Simulation summary

- cubic BN in #216, 1/2[1-10](111) slip, in the shuffle set, under 3% compressive strain along the plane's normal, counting the work against that constant stress: r2SCAN slip vector length 2.552 Å
- cubic AlCo in #221, 1/2[1-11](110) slip, under 3% tensile strain along the plane's normal, counting the work against that constant stress: r2SCAN slip vector length 2.445 Å